Calculated properties

Formula, Symmetry, Case, Theory, Remark, Result
SiO2 layer on the 4H-SiC(1-100) surface, -, C atom (bonded to 1 C at 1.66 Å and 3 Si at 1.88 to 1.94 Å; bonded to the added C; 1.3 Å into the 4H-SiC from the interface) at C on Si's site (charge 0; 2.0 Å into the 4H-SiC from the interface) in a stack, HSE06 ΔSCF, atoms' shifts narrowly missed their lab check; one small model of the interface, shift in the carbon 1s core-electron binding energy from its mean inside the pristine 4H-SiC 0.73 eV
α-SiO2(0001) (quartz) with 9.7 geminal Si–OH groups per nm², -, "C atom (in C2H6Al; bonded to 3 H and Al; one of 2 alike) of the adsorbed product of the step O-H* + AlMe3 → O-AlMe2* + CH4, adsorbate coverage of 0.70 per nm²", HSE06 ΔSCF on r²SCAN+rVV10 geometries, not checked against measurements; the product may have lower forms, ΔBE(C 1s) vs. C bonded to 3 H and Al in AlMe3(g) -0.84 eV
"α-Al2O3 (0001) (hydroxylated, bridging OH: 15.3 nm⁻²)", -, "C atom (in C3H7AlO; bonded to 3 H and C; one of 2 alike) of the adsorbed product of the step O-H* + O-AlMe(OiPr)* → (O)2Al(OiPr)* + CH4 (earlier: AlMe2(OiPr) monomer binds at O-H and loses Me as CH4), adsorbate coverage of 0.73 per nm²", PBEsol ΔSCF on r²SCAN+rVV10 geometries, not checked against measurements; the product may have lower forms, shift in carbon 1s binding energy from that of carbon bonded to 3 H and one C in gaseous dimethylaluminium isopropoxide -1.69 eV
adsorbate-free Cu(111), -, "C atom (in a molecule with no bond to the surface; bonded to H and 2 C; one of 6 alike) of intact adsorbed benzene, adsorbate coverage of 1.14 per nm²", PBEsol ΔSCF on r²SCAN+rVV10 geometries, "not checked against measurements; a charge-transfer final state, so the main line may lie higher", "core-level C 1s binding-energy shift (relative to C bonded to H and 2 C in gaseous C6H6, after adding the adsorbate-free surface's work function) -1.05 eV"
amorphous HfO2 bearing 6.7 OH groups per square nanometer, -, "C atom (in a molecule with no bond to the surface; bonded to 3 H and Si; one of 6 alike) of intact adsorbed SiMe3(NHSiMe3), adsorbate coverage of 0.84 per nm²", HSE06 ΔSCF on r²SCAN+rVV10 geometries, "not checked against measurements; one small patch, and a learned potential made the glass", core-level C 1s binding-energy shift (relative to C bonded to 3 H and Si in gaseous SiMe3(NHSiMe3)) -0.80 eV
"OH/H-terminated Si(100)-(2×1) (one of each per dimer, all OH on the same side of the dimer row)", -, "C atom (in a molecule with no bond to the surface; bonded to H and 2 N; C-N 1.32 to 1.35 Å) of intact adsorbed 1,2,4-triazole, adsorbate coverage of 0.85 per nm²", HSE06 ΔSCF on r²SCAN+rVV10 geometries, "not checked against measurements; the surface is metastable, as it has a lower form", "core-level C 1s binding-energy shift (relative to C bonded to H and 2 N in gaseous triazole, 1.32 and 1.36 Å from its heavy neighbours) -1.09 eV"
bare Ta(110), -, "C atom (in CH3Ga; bonded to 3 H and Ga) of reacted GaMe3 (split into CH3Ga (on Ta) and 2 × CH3 (on Ta)), coverage 0.81 per nm²", r²SCAN ΔSCF on r²SCAN+rVV10 geometries, "not checked against measurements; other products may be lower; a charge-transfer final state, so the main line may lie higher", "work-function-corrected C 1s BE shift (adsorbate-free surface Φ added) relative to C coordinated to 3 H and one Ga in trimethylgallium (TMG) vapor -1.02 eV; final-state (screening) part of the C 1s shift (relative to C bonded to 3 H and Ga in gaseous GaMe3, after adding the adsorbate-free surface's work function) -2.16 eV"
4H-SiC, P63mc, "Ge on Si's site next to a vacancy of C, 4H polytype, charge -2, on the C site with 4 Si at 1.89 Å and the Si site with 4 C at 1.89 to 1.90 Å, atom: C with 3 Si at 1.86 to 1.88 Å and 1 Ge at 2.04 Å, 2.0 Å from the defect", PBEsol ΔSCF on r²SCAN geometries, such values missed their lab check, C 1s XPS chemical shift vs. the equivalent site in the defect-free crystal -0.75 eV; ΔEB(C 1s) relative to the perfect-crystal C site average -0.72 eV